Task: estimate the ωB97X-D3(BJ) result for gaseous GaMe3⁺ (doublet, cation of: trimethylgallium (TMGa)).
Answer: stockholder (Hirshfeld) charge on Ga 0.70 e, Hirshfeld charge q of the least positively charged methyl ligand 0.02 e, most positive net charge on a single CH3 ligand from Hirshfeld population analysis 0.26 e, net Hirshfeld spin population at the Ga site 0.15, min. Hirshfeld spin on one Me ligand 0.06 and Hirshfeld spin pop. per CH3 ligand (max) 0.74

Task: estimate the ωB97X-D3(BJ) result for gaseous GaH2(NH2)⁺ (doublet, cation of: amidodihydridogallium).
Answer: stockholder (Hirshfeld) charge on Ga 0.69 e, Hirshfeld atomic charge of each terminal H bound to the Ga centre -0.04 e, stockholder (Hirshfeld) charge on the amido ligand 0.39 e, net Hirshfeld spin population at the Ga site 0.03, Hirshfeld spin population on each terminal H atom bonded to the central Ga 0.02 and Hirshfeld spin population on the NH2 ligand 0.93

Q: What does ωB97X-D3(BJ) give for gaseous GaH3(PMe3)⁺ (doublet, in loosely held pieces, cation of: trihydrido(trimethylphosphine)gallium)?
A: The stockholder (Hirshfeld) charge on Ga is 0.35 e and the net Hirshfeld spin population at the Ga site is 0.72.

Q: What does ωB97X-D3(BJ) give for gaseous Ga(NH2)3⁻ (doublet, anion of: triamidogallium) (remark: the ion is at best metastable)?
A: The stockholder (Hirshfeld) charge on Ga is 0.06 e, the net charge of each amido ligand from Hirshfeld population analysis is -0.35 e, the net Hirshfeld spin population at the Ga site is 0.68 and the Hirshfeld spin population of each amido (NH₂) group is 0.11.

Q: What does ωB97X-D3(BJ) give for gaseous GaHI⁺ (singlet, cation of: hydridoiodogallium)?
A: The stockholder (Hirshfeld) charge on Ga is 0.77 e, the stockholder (Hirshfeld) charge on H is 0.02 e and the stockholder (Hirshfeld) charge on I is 0.21 e.

Task: estimate the ωB97X-D3(BJ) result for gaseous Ga(OiPr)⁺ (doublet, cation of: isopropoxogallium).
Answer: stockholder (Hirshfeld) charge on Ga 0.81 e, Hirshfeld charge q(OiPr) 0.19 e, net Hirshfeld spin population at the Ga site 0.48 and Hirshfeld spin on the isopropoxo ligand 0.52

Q: What does ωB97X-D3(BJ) give for gaseous GaH2(OH)⁻ (doublet, anion of: dihydrido(hydroxo)gallium)?
A: The stockholder (Hirshfeld) charge on Ga is -0.15 e, the Hirshfeld charge of the least positive terminal H on the central Ga is -0.23 e, the max. Hirshfeld charge per terminal H on central Ga is -0.21 e, the Hirshfeld charge on the OH ligand is -0.40 e, the net Hirshfeld spin population at the Ga site is 0.79 and the lowest Hirshfeld spin population among terminal H ligands on the Ga center is 0.06.

Task: estimate the ωB97X-D3(BJ) result for gaseous GaMeCl⁻ (singlet, anion of: chloro(methyl)gallium).
Answer: stockholder (Hirshfeld) charge on Ga -0.13 e, charge on the methyl ligand from Hirshfeld population analysis -0.38 e and stockholder (Hirshfeld) charge on Cl -0.49 e

Q: What does ωB97X-D3(BJ) give for gaseous GaMe3(NMe3) (name: trimethyl(trimethylamine)gallium)?
A: The stockholder (Hirshfeld) charge on Ga is 0.38 e, the Hirshfeld charge on each CH3 ligand is -0.22 e and the Hirshfeld charge on the trimethylamine ligand is 0.29 e.

Q: What does ωB97X-D3(BJ) give for gaseous GaMe2Cl (name: chlorodimethylgallium)?
A: The stockholder (Hirshfeld) charge on Ga is 0.53 e, the Hirshfeld charge on each CH3 ligand is -0.13 e and the stockholder (Hirshfeld) charge on Cl is -0.27 e.

Task: estimate the ωB97X-D3(BJ) result for gaseous GaCl2(OCH2CF3)⁺ (doublet, cation of: dichloro(2,2,2-trifluoroethoxo)gallium).
Answer: stockholder (Hirshfeld) charge on Ga 0.61 e, Hirshfeld charge on each Cl atom -0.06 e, Hirshfeld charge on the 2,2,2-trifluoroethoxo ligand 0.52 e, net Hirshfeld spin population at the Ga site 0.01, Hirshfeld spin population ρ_spin of each Cl 0.01 and Hirshfeld spin population on the 2,2,2-trifluoroethoxo ligand 0.97

Q: What does ωB97X-D3(BJ) give for gaseous Ga(acac)2⁺ (singlet, cation of: bis(acetylacetonato)gallium)?
A: The stockholder (Hirshfeld) charge on Ga is 0.70 e and the Hirshfeld charge on each acetylacetonato ligand is 0.15 e.

Q: What does ωB97X-D3(BJ) give for gaseous Ga(OiPr) (name: isopropoxogallium)?
A: The stockholder (Hirshfeld) charge on Ga is 0.28 e and the Hirshfeld charge q(OiPr) is -0.28 e.

Task: estimate the ωB97X-D3(BJ) result for gaseous GaH⁺ (doublet, cation of: gallium monohydride).
Answer: stockholder (Hirshfeld) charge on Ga 0.94 e, stockholder (Hirshfeld) charge on H 0.06 e, net Hirshfeld spin population at the Ga site 0.66 and net Hirshfeld spin population at the H site 0.34

Q: What does ωB97X-D3(BJ) give for gaseous GaFBr⁺ (singlet, cation of: bromofluorogallium)?
A: The stockholder (Hirshfeld) charge on Ga is 0.99 e, the stockholder (Hirshfeld) charge on F is -0.17 e and the stockholder (Hirshfeld) charge on Br is 0.17 e.

Task: estimate the ωB97X-D3(BJ) result for gaseous GaCpCl2⁺ (doublet, rearranged, cation of: dichloro(cyclopentadienyl)gallium).
Answer: stockholder (Hirshfeld) charge on Ga 0.57 e, Hirshfeld charge on each Cl atom -0.12 e, net Hirshfeld spin population at the Ga site 0.02 and Hirshfeld spin population ρ_spin of each Cl 0.01

Task: estimate the ωB97X-D3(BJ) result for gaseous Ga(O)H⁻ (doublet, anion of: hydridooxogallium).
Answer: stockholder (Hirshfeld) charge on Ga -0.10 e, stockholder (Hirshfeld) charge on O -0.69 e, stockholder (Hirshfeld) charge on H -0.21 e, net Hirshfeld spin population at the Ga site 0.64, net Hirshfeld spin population at the O site 0.21 and net Hirshfeld spin population at the H site 0.15

Task: estimate the ωB97X-D3(BJ) result for gaseous GaH(NMe2)⁺ (singlet, cation of: (dimethylamido)hydridogallium).
Answer: stockholder (Hirshfeld) charge on Ga 0.86 e, Hirshfeld charge of the monatomic H ligand on the Ga center 0.01 e and sum of Hirshfeld atomic charges in the dimethylamido ligand 0.12 e

Q: What does ωB97X-D3(BJ) give for gaseous GaH(OH)2 (name: hydridodihydroxogallium)?
A: The stockholder (Hirshfeld) charge on Ga is 0.58 e, the Hirshfeld charge of the monatomic H ligand on the Ga center is -0.10 e and the q_Hirshfeld per OH ligand is -0.25 e.

Task: estimate the ωB97X-D3(BJ) result for gaseous GaCl3(NHMe2) (name: trichloro(dimethylamine)gallium).
Answer: stockholder (Hirshfeld) charge on Ga 0.40 e, Hirshfeld charge on each Cl atom -0.24 e and Hirshfeld charge on the dimethylamine ligand 0.34 e

Q: What does ωB97X-D3(BJ) give for gaseous Ga(OMe)2⁺ (singlet, cation of: dimethoxogallium)?
A: The stockholder (Hirshfeld) charge on Ga is 1.03 e and the Hirshfeld charge summed over the atoms of a single methoxo ligand is -0.02 e.

Task: estimate the ωB97X-D3(BJ) result for gaseous Ga(GeH3)Cl2⁺ (doublet, cation of: dichloro(germyl)gallium).
Answer: stockholder (Hirshfeld) charge on Ga 0.59 e, Hirshfeld charge on the germyl ligand 0.47 e, Hirshfeld charge on each Cl atom -0.03 e, net Hirshfeld spin population at the Ga site 0.25, Hirshfeld spin population on the germyl ligand 0.50 and Hirshfeld spin population ρ_spin of each Cl 0.13

Q: What does ωB97X-D3(BJ) give for gaseous Ga(OH2) (name: aquagallium)?
A: The stockholder (Hirshfeld) charge on Ga is -0.14 e, the Hirshfeld charge on the aqua ligand is 0.14 e, the net Hirshfeld spin population at the Ga site is 0.96 and the Hirshfeld spin population on the aqua ligand is 0.04.

Q: What does ωB97X-D3(BJ) give for gaseous GaH3(NH3)⁻ (doublet, in loosely held pieces, anion of: amminetrihydridogallium) (remark: the ion is at best metastable)?
A: The stockholder (Hirshfeld) charge on Ga is -0.28 e and the net Hirshfeld spin population at the Ga site is 0.84.